crystal  system  theory  remark  result
an isolated pair of neutral B and Co atoms  lowest electronic state found, classical scattering by the repulsive part of the potential, by centre-of-mass energy  scalar-relativistic MP2  not checked against measurements; far from CCSD(T), as second order isn't enough  transport cross section at 100 eV 1.69 Å²; transport cross section at 300 eV 0.984 Å²; transport cross section at 1000 eV 0.436 Å²; transport cross section at 3000 eV 0.177 Å²
pair of neutral P and Cl atoms in vacuum  lowest electronic state found, classical scattering by the repulsive part of the potential, by centre-of-mass energy  scalar-relativistic CCSD(T)  not checked against measurements  transport cross section at 100 eV 3.24 Å²; transport cross section at 300 eV 1.77 Å²; transport cross section at 1000 eV 0.772 Å²; transport cross section at 3000 eV 0.326 Å²
pair of neutral Si and Te atoms in vacuum  lowest electronic state found, classical scattering by the repulsive part of the potential, by centre-of-mass energy  scalar-relativistic CCSD(T)  not checked against measurements  transport cross section at 100 eV 4.16 Å²; transport cross section at 300 eV 2.45 Å²; transport cross section at 1000 eV 1.26 Å²; transport cross section at 3000 eV 0.598 Å²
an isolated pair of neutral H and O atoms  lowest electronic state found, classical scattering by the repulsive part of the potential, by centre-of-mass energy  scalar-relativistic Hartree-Fock  not checked against measurements  transport cross section at 100 eV 0.379 Å²; transport cross section at 300 eV 0.152 Å²; transport cross section at 1000 eV 0.0383 Å²
pair of neutral Ba and Hf atoms in vacuum  lowest electronic state found, classical scattering by the repulsive part of the potential, by centre-of-mass energy  scalar-relativistic CCSD(T)  not checked against measurements  transport cross section at 100 eV 5.92 Å²; transport cross section at 300 eV 3.77 Å²; transport cross section at 1000 eV 2.14 Å²
pair of neutral In and Re atoms in vacuum  lowest electronic state found, classical scattering by the repulsive part of the potential, by centre-of-mass energy  scalar-relativistic PBE0  not checked against measurements  transport cross section at 100 eV 5.54 Å²; transport cross section at 300 eV 3.56 Å²; transport cross section at 1000 eV 2.06 Å²; transport cross section at 3000 eV 1.17 Å²
an isolated pair of neutral Rb and Hg atoms  lowest electronic state found, classical scattering by the repulsive part of the potential, by centre-of-mass energy  scalar-relativistic r²SCAN  not checked against measurements  transport cross section at 100 eV 5.41 Å²; transport cross section at 300 eV 3.44 Å²; transport cross section at 1000 eV 1.97 Å²; transport cross section at 3000 eV 1.08 Å²
an isolated pair of neutral Si and Sn atoms  lowest electronic state found, classical scattering by the repulsive part of the potential, by centre-of-mass energy  scalar-relativistic PBE0  not checked against measurements  transport cross section at 100 eV 3.86 Å²; transport cross section at 300 eV 2.35 Å²; transport cross section at 1000 eV 1.23 Å²
pair of neutral P and Y atoms in vacuum  lowest electronic state found, classical scattering by the repulsive part of the potential, by centre-of-mass energy  scalar-relativistic CCSD(T)  not checked against measurements; less sure, as one determinant describes the pair poorly  transport cross section at 100 eV 3.99 Å²; transport cross section at 300 eV 2.35 Å²; transport cross section at 1000 eV 1.11 Å²; transport cross section at 3000 eV 0.529 Å²
pair of neutral K and Bi atoms in vacuum  lowest electronic state found, classical scattering by the repulsive part of the potential, by centre-of-mass energy  scalar-relativistic Hartree-Fock  not checked against measurements  transport cross section at 100 eV 5.29 Å²; transport cross section at 300 eV 3.13 Å²; transport cross section at 1000 eV 1.63 Å²; transport cross section at 3000 eV 0.833 Å²
pair of neutral Ne and Pb atoms in vacuum  lowest electronic state found, classical scattering by the repulsive part of the potential, by centre-of-mass energy  scalar-relativistic PBE0  not checked against measurements  transport cross section at 100 eV 3.78 Å²; transport cross section at 300 eV 2.28 Å²; transport cross section at 1000 eV 1.16 Å²; transport cross section at 3000 eV 0.572 Å²
pair of neutral Ca and Rh atoms in vacuum  lowest electronic state found, classical scattering by the repulsive part of the potential, by centre-of-mass energy  scalar-relativistic LDA  not checked against measurements  transport cross section at 100 eV 3.69 Å²; transport cross section at 300 eV 2.37 Å²; transport cross section at 1000 eV 1.32 Å²; transport cross section at 3000 eV 0.662 Å²
an isolated pair of neutral O and Mn atoms  lowest electronic state found, classical scattering by the repulsive part of the potential, by centre-of-mass energy  scalar-relativistic CCSD(T)  not checked against measurements  transport cross section at 100 eV 1.96 Å²; transport cross section at 300 eV 1.16 Å²; transport cross section at 1000 eV 0.583 Å²; transport cross section at 3000 eV 0.247 Å²
pair of neutral Ni and Lu atoms in vacuum  lowest electronic state found, classical scattering by the repulsive part of the potential, by centre-of-mass energy  scalar-relativistic MP2  not checked against measurements; less sure, as one determinant describes the pair poorly; far from CCSD(T), as second order isn't enough  transport cross section at 100 eV 3.88 Å²; transport cross section at 300 eV 2.58 Å²
pair of neutral B and P atoms in vacuum  lowest electronic state found, classical scattering by the repulsive part of the potential, by centre-of-mass energy  scalar-relativistic MP2  not checked against measurements  transport cross section at 100 eV 1.77 Å²; transport cross section at 300 eV 0.859 Å²; transport cross section at 1000 eV 0.349 Å²
pair of neutral Al and Cu atoms in vacuum  lowest electronic state found, classical scattering by the repulsive part of the potential, by centre-of-mass energy  scalar-relativistic PBE0  not checked against measurements  transport cross section at 100 eV 2.84 Å²; transport cross section at 300 eV 1.72 Å²; transport cross section at 1000 eV 0.841 Å²; transport cross section at 3000 eV 0.388 Å²
pair of neutral Br and Cd atoms in vacuum  lowest electronic state found, classical scattering by the repulsive part of the potential, by centre-of-mass energy  scalar-relativistic MP2  not checked against measurements  transport cross section at 100 eV 4.72 Å²; transport cross section at 300 eV 3.03 Å²; transport cross section at 1000 eV 1.71 Å²; transport cross section at 3000 eV 0.889 Å²
pair of neutral Ca and Cd atoms in vacuum  lowest electronic state found, classical scattering by the repulsive part of the potential, by centre-of-mass energy  scalar-relativistic CCSD(T)  not checked against measurements  transport cross section at 100 eV 4.37 Å²; transport cross section at 300 eV 2.58 Å²; transport cross section at 1000 eV 1.38 Å²; transport cross section at 3000 eV 0.693 Å²
an isolated pair of neutral H and Na atoms  lowest electronic state found, classical scattering by the repulsive part of the potential, by centre-of-mass energy  scalar-relativistic LDA  not checked against measurements  transport cross section at 100 eV 0.462 Å²; transport cross section at 300 eV 0.184 Å²; transport cross section at 1000 eV 0.0525 Å²
pair of neutral Co and Pd atoms in vacuum  lowest electronic state found, classical scattering by the repulsive part of the potential, by centre-of-mass energy  scalar-relativistic PBE0  not checked against measurements  transport cross section at 100 eV 3.90 Å²; transport cross section at 300 eV 2.47 Å²; transport cross section at 1000 eV 1.39 Å²; transport cross section at 3000 eV 0.757 Å²
an isolated pair of neutral Li and Hg atoms  lowest electronic state found, classical scattering by the repulsive part of the potential, by centre-of-mass energy  scalar-relativistic r²SCAN  not checked against measurements  transport cross section at 100 eV 2.35 Å²; transport cross section at 300 eV 1.24 Å²; transport cross section at 1000 eV 0.553 Å²; transport cross section at 3000 eV 0.234 Å²
pair of neutral Cr and Zn atoms in vacuum  lowest electronic state found, classical scattering by the repulsive part of the potential, by centre-of-mass energy  scalar-relativistic ωB97M-V  not checked against measurements  transport cross section at 100 eV 3.50 Å²; transport cross section at 300 eV 2.07 Å²; transport cross section at 1000 eV 1.07 Å²; transport cross section at 3000 eV 0.562 Å²
an isolated pair of neutral P and Sb atoms  lowest electronic state found, classical scattering by the repulsive part of the potential, by centre-of-mass energy  scalar-relativistic Hartree-Fock  not checked against measurements  transport cross section at 100 eV 4.26 Å²; transport cross section at 300 eV 2.50 Å²; transport cross section at 1000 eV 1.30 Å²
pair of neutral Re and Hg atoms in vacuum  lowest electronic state found, classical scattering by the repulsive part of the potential, by centre-of-mass energy  scalar-relativistic PBE0  not checked against measurements  transport cross section at 100 eV 5.79 Å²; transport cross section at 300 eV 3.79 Å²; transport cross section at 1000 eV 2.26 Å²; transport cross section at 3000 eV 1.33 Å²
pair of neutral H and B atoms in vacuum  lowest electronic state found, classical scattering by the repulsive part of the potential, by centre-of-mass energy  scalar-relativistic ωB97M-V  not checked against measurements  transport cross section at 100 eV 0.350 Å²; transport cross section at 300 eV 0.108 Å²; transport cross section at 1000 eV 0.0222 Å²
pair of neutral Se and Y atoms in vacuum  lowest electronic state found, classical scattering by the repulsive part of the potential, by centre-of-mass energy  scalar-relativistic MP2  not checked against measurements; less sure, as one determinant describes the pair poorly  transport cross section at 100 eV 4.71 Å²; transport cross section at 300 eV 2.86 Å²; transport cross section at 1000 eV 1.50 Å²; transport cross section at 3000 eV 0.795 Å²
pair of neutral H and Ag atoms in vacuum  lowest electronic state found, classical scattering by the repulsive part of the potential, by centre-of-mass energy  scalar-relativistic ωB97M-V  not checked against measurements  transport cross section at 100 eV 1.02 Å²; transport cross section at 300 eV 0.512 Å²; transport cross section at 1000 eV 0.188 Å²; transport cross section at 3000 eV 0.0600 Å²
pair of neutral H and Se atoms in vacuum  lowest electronic state found, classical scattering by the repulsive part of the potential, by centre-of-mass energy  scalar-relativistic Hartree-Fock  not checked against measurements  transport cross section at 100 eV 0.922 Å²; transport cross section at 300 eV 0.395 Å²; transport cross section at 1000 eV 0.138 Å²; transport cross section at 3000 eV 0.0438 Å²
pair of neutral F and K atoms in vacuum  lowest electronic state found, classical scattering by the repulsive part of the potential, by centre-of-mass energy  scalar-relativistic Hartree-Fock  not checked against measurements  transport cross section at 100 eV 2.27 Å²; transport cross section at 300 eV 1.29 Å²; transport cross section at 1000 eV 0.597 Å²; transport cross section at 3000 eV 0.237 Å²
pair of neutral Ne and Kr atoms in vacuum  lowest electronic state found, classical scattering by the repulsive part of the potential, by centre-of-mass energy  scalar-relativistic r²SCAN  this method missed its lab check on noble gases' repulsion below 80 eV  transport cross section at 100 eV 3.06 Å²; transport cross section at 300 eV 1.75 Å²; transport cross section at 1000 eV 0.852 Å²; transport cross section at 3000 eV 0.382 Å²
an isolated pair of neutral Fe and Ru atoms  lowest electronic state found, classical scattering by the repulsive part of the potential, by centre-of-mass energy  scalar-relativistic r²SCAN  not checked against measurements  transport cross section at 100 eV 3.60 Å²; transport cross section at 300 eV 2.36 Å²; transport cross section at 1000 eV 1.36 Å²; transport cross section at 3000 eV 0.730 Å²
pair of neutral Ar and Lu atoms in vacuum  lowest electronic state found, classical scattering by the repulsive part of the potential, by centre-of-mass energy  scalar-relativistic CCSD(T)  not checked against measurements; less sure, as one determinant describes the pair poorly  transport cross section at 100 eV 4.34 Å²; transport cross section at 300 eV 2.58 Å²; transport cross section at 1000 eV 1.36 Å²